Computed values

Holes in Ag$_{2}$O$_{3}$Se [P2$_{1}$/c] was studied in HSE06 + SOC, where its thermopower S with 1e+18 carriers/cm³ at 600 K equals 804 uV/K, its thermopower S with 1e+19 carriers/cm³ at 600 K equals 606 uV/K, its thermopower S with 1e+20 carriers/cm³ at 600 K equals 407 uV/K and its thermopower S with 1e+21 carriers/cm³ at 600 K equals 212 uV/K.
Within HSE06 + SOC, conduction electrons in O$_{5}$PbTi$_{2}$ [Pmmn] is found to have a thermopower S with 1e+18 carriers/cm³ at 600 K of -689 uV/K, a thermopower S with 1e+19 carriers/cm³ at 600 K of -490 uV/K, a thermopower S with 1e+20 carriers/cm³ at 600 K of -292 uV/K and a thermopower S with 1e+21 carriers/cm³ at 600 K of -100 uV/K.
Conduction electrons in CaMgSn [Pnma] was studied in r²SCAN + SOC (remark: The undoped crystal's own electrons and holes change the coefficient by 10 μV/K or more up to 10²⁰ per cm³ at 300 K, up to 10²⁰ at 600 K and up to 10²⁰ at 900 K, and the second set's often at heavier doping and lower temperature too. Those values hang on the overlap, and on giving electrons and holes the same relaxation time. r2SCAN can close a real gap. HSE06 gives these bands no gap), where its thermopower S with 1e+18 carriers/cm³ at 600 K equals -40 uV/K, its thermopower S with 1e+19 carriers/cm³ at 600 K equals -46 uV/K, its thermopower S with 1e+20 carriers/cm³ at 600 K equals -91 uV/K and its thermopower S with 1e+21 carriers/cm³ at 600 K equals -87 uV/K.
Within r²SCAN + SOC, holes in I$_{4}$O$_{12}$Ti [P-1] is found to have a thermopower S with 1e+18 carriers/cm³ at 600 K of 747 uV/K, a thermopower S with 1e+19 carriers/cm³ at 600 K of 549 uV/K, a thermopower S with 1e+20 carriers/cm³ at 600 K of 351 uV/K and a thermopower S with 1e+21 carriers/cm³ at 600 K of 158 uV/K.
Conduction electrons in Ba$_{2}$S$_{4}$Sn [P2$_{1}$/c] was studied in HSE06 + SOC, where its thermopower S with 1e+18 carriers/cm³ at 600 K equals -490 uV/K, its thermopower S with 1e+19 carriers/cm³ at 600 K equals -295 uV/K, its thermopower S with 1e+20 carriers/cm³ at 600 K equals -127 uV/K and its thermopower S with 1e+21 carriers/cm³ at 600 K equals -46 uV/K.
Holes in CaAl2O4 [P21/m] was studied in HSE06 + SOC, where its thermopower S with 1e+18 carriers/cm³ at 600 K equals 661 uV/K, its thermopower S with 1e+19 carriers/cm³ at 600 K equals 463 uV/K, its thermopower S with 1e+20 carriers/cm³ at 600 K equals 266 uV/K and its thermopower S with 1e+21 carriers/cm³ at 600 K equals 103 uV/K.
Within HSE06 + SOC, conduction electrons in LiNaSe [Pnma] is found to have a thermopower S with 1e+18 carriers/cm³ at 600 K of -404 uV/K, a thermopower S with 1e+19 carriers/cm³ at 600 K of -214 uV/K and a thermopower S with 1e+20 carriers/cm³ at 600 K of -71 uV/K.
Conduction electrons in BaF$_{12}$Sb$_{2}$ [P-1] was studied in HSE06 + SOC, where its thermopower S with 1e+18 carriers/cm³ at 600 K equals -549 uV/K, its thermopower S with 1e+19 carriers/cm³ at 600 K equals -352 uV/K, its thermopower S with 1e+20 carriers/cm³ at 600 K equals -168 uV/K and its thermopower S with 1e+21 carriers/cm³ at 600 K equals -40 uV/K.
Within HSE06 + SOC, holes in CdCl$_{4}$Rb$_{2}$ [I4/mmm] is found to have a thermopower S with 1e+18 carriers/cm³ at 600 K of 755 uV/K, a thermopower S with 1e+19 carriers/cm³ at 600 K of 557 uV/K, a thermopower S with 1e+20 carriers/cm³ at 600 K of 362 uV/K and a thermopower S with 1e+21 carriers/cm³ at 600 K of 182 uV/K.
Within r²SCAN + SOC, holes in B$_{6}$CLi [Amm2] is found to have a thermopower S with 1e+18 carriers/cm³ at 600 K of 630 uV/K, a thermopower S with 1e+19 carriers/cm³ at 600 K of 433 uV/K, a thermopower S with 1e+20 carriers/cm³ at 600 K of 245 uV/K and a thermopower S with 1e+21 carriers/cm³ at 600 K of 113 uV/K.
Holes in SrLaMgNbO6 [I-4] was studied in r²SCAN + SOC, where its thermopower S with 1e+18 carriers/cm³ at 600 K equals 822 uV/K, its thermopower S with 1e+19 carriers/cm³ at 600 K equals 624 uV/K, its thermopower S with 1e+20 carriers/cm³ at 600 K equals 427 uV/K and its thermopower S with 1e+21 carriers/cm³ at 600 K equals 235 uV/K.
Within r²SCAN + SOC, electrons in AuRhS2 [R-3m] (remark: The undoped crystal's own electrons and holes change the coefficient by 10 μV/K or more up to 10¹⁹ per cm³ at 900 K, and the second set's often at heavier doping and lower temperature too. Those values hang on the gap, and on giving electrons and holes the same relaxation time. r2SCAN usually makes a gap too narrow. HSE06 gives these bands a gap of 1.53 eV) is found to have a thermopower S with 1e+18 carriers/cm³ at 600 K of -620 uV/K, a thermopower S with 1e+19 carriers/cm³ at 600 K of -424 uV/K, a thermopower S with 1e+20 carriers/cm³ at 600 K of -233 uV/K and a thermopower S with 1e+21 carriers/cm³ at 600 K of -85 uV/K.
Within HSE06 + SOC, holes in Bi$_{2}$O$_{5}$Ti [Cmc2$_{1}$] is found to have a thermopower S with 1e+18 carriers/cm³ at 600 K of 758 uV/K, a thermopower S with 1e+19 carriers/cm³ at 600 K of 560 uV/K, a thermopower S with 1e+20 carriers/cm³ at 600 K of 364 uV/K and a thermopower S with 1e+21 carriers/cm³ at 600 K of 182 uV/K.
Holes in AsCa$_{3}$P [P2$_{1}$/c] was studied in HSE06 + SOC, where its thermopower S with 1e+18 carriers/cm³ at 600 K equals 633 uV/K, its thermopower S with 1e+19 carriers/cm³ at 600 K equals 436 uV/K, its thermopower S with 1e+20 carriers/cm³ at 600 K equals 246 uV/K and its thermopower S with 1e+21 carriers/cm³ at 600 K equals 114 uV/K.
Within r²SCAN + SOC, holes in wurtzite BeTe [P63mc] is found to have a thermopower S with 1e+18 carriers/cm³ at 600 K of 497 uV/K, a thermopower S with 1e+19 carriers/cm³ at 600 K of 305 uV/K, a thermopower S with 1e+20 carriers/cm³ at 600 K of 151 uV/K and a thermopower S with 1e+21 carriers/cm³ at 600 K of 47 uV/K.
Within HSE06 + SOC, holes in Ga$_{4}$HgP$_{4}$Se [R3m] is found to have a thermopower S with 1e+18 carriers/cm³ at 600 K of 524 uV/K, a thermopower S with 1e+19 carriers/cm³ at 600 K of 328 uV/K, a thermopower S with 1e+20 carriers/cm³ at 600 K of 152 uV/K and a thermopower S with 1e+21 carriers/cm³ at 600 K of 62 uV/K.